First-principles data

r²SCAN+rVV10 predicts that HfGe4Bi5 (No. 29) has a density of 8.93 g/cm³, an energy above competing phases of 97 meV/atom, a cohesive energy of 3.63 eV/atom and a states at Fermi level of 0.22 per eV per atom.

DFT (PBEsol) gives NiNbN2 (R-3m) a volume of 11.9 Å³/atom.

HSE06 fit to orders gives nickel manganite (NiMn2O4) (No. 91) (transition: Curie) a mean-field Curie temperature by the fit to orders in HSE06 of 185 K, a Curie-Weiss temperature by the fit to orders in HSE06 of -95 K, a magnon bandwidth by the fit to orders in HSE06 of 67 meV and a spin-wave stiffness by the fit to orders in HSE06 of 80 meV Å². Experimentally, NiMn2O4 (Fd-3m) has a Curie-Weiss temperature of -392 K.

r²SCAN+U gives MgMn2MoO6 (No. 146) a largest atomic moment of 4.06 μB and a lead of parallel spins over the best other order of -31.9 meV per magnetic atom.